DFT results

formula & system & theory & remark & electron affinity (from the bulk band edge, mean of both faces) [eV] \\
\hline
vacuum-separated HfO$_2$ (110) slab containing 6 cation planes and constructed from the tetragonal structure (space group P42/nmc) & hkl for a 3.6 × 3.6 × 5.2 Å cell, surface substitution of 1 × (2 N for 3 O) per 26 Å² cell per side & HSE06 on r2SCAN+rVV10 geometries & not checked against measurements; it may have no barrier to the lower form; only metastable; the k-mesh can miss a band edge & 3.00 \\
a free-standing (110) film of 8 cation layers cut from polar orthorhombic (Pca21) ZrO2 & polar axis c, with 1 NH3 taken up on each face per 37 Å² cell & one-shot HSE06 on r2SCAN+rVV10 orbitals and geometries & not checked against measurements; sensitive to the arrangement of H; the k-mesh can miss a band edge & 1.25 \\